1. C12H18Cl2N2O2 (P-1): r2SCAN+rVV10 elastic modulus c45 0.3 GPa, elastic modulus c46 -1.6 GPa, elastic modulus c56 -1.8 GPa